Within HISS, S on O's site next to interstitial Li in α-quartz SiO2 [P3221] (net spin 0 μB at charge +1 and 1 μB at charge 0) (remark: one charge is never the lowest (negative U); the pair isn't bound at some charges; from an extrapolated curve; such values missed their lab check) is found to have a ΔE_rel at q = 0, initial geometry q = +1 of 3.62 eV.